Simulation summary

With LDA, we obtain for a neutral Al vacancy (14-fold site) in ScFe4Al8 [I4/mmm] (26-atom cell, from the pure elements) (remark: doubtful: it includes the strain energy of another functional's geometry) a formation enthalpy of 2.8 eV.

Calculations on a neutral Zn vacancy (next to 1 S and 3 Se) in Cd5Zn2S6Se [R3m] (42-atom cell, from the pure elements) with r²SCAN+rVV10 (remark: doubtful: it includes the strain energy of another functional's geometry) yield a formation enthalpy of 4.2 eV.

With TM, we obtain for a neutral In vacancy defect (site 3 of 3) in In3Ga4AsSb6 [P1, no. 1] (vs. pure elements, 28 atoms/cell) (remark: doubtful: it includes the strain energy of another functional's geometry) a formation enthalpy of 2.0 eV.

With rVV10, we obtain for a neutral As self-interstitial in TiNbCAs [P6_3mc, no. 186] (vs. pure elements, 32 atoms/cell) (remark: doubtful: it includes the strain energy of another functional's geometry) a formation enthalpy of 6.6 eV.

Calculations on a neutral Zn vacancy defect (site 1 of 2) in HfTiIr2Co2Zn2 [P-4m2, no. 115] (vs. pure elements, 32 atoms/cell) with BEEF-vdW yield a formation enthalpy of 2.7 eV.

Calculations on a neutral Sn vacancy defect (site 2 of 3) in Ba2Au3Sn4Ge [P-4m2, no. 115] (vs. pure elements, 30 atoms/cell) with LDA (remark: doubtful: it includes the strain energy of another functional's geometry) yield a formation enthalpy of 1.5 eV.

Calculations on a neutral Pd vacancy defect (5-fold site) in CaPd2GeSi [P4/nmm, no. 129] (vs. pure elements, 30 atoms/cell) with r²SCAN+SOC (remark: doubtful: it includes the strain energy of another functional's geometry) yield a formation enthalpy of 1.6 eV.

Calculations on a neutral Sn antisite on the Zr site (4-fold site) in Zr6AuSn2 [P31m, no. 157] (vs. pure elements, 27 atoms/cell) with HSE06 (remark: doubtful: it includes the strain energy of another functional's geometry) yield a formation enthalpy of 0.2 eV.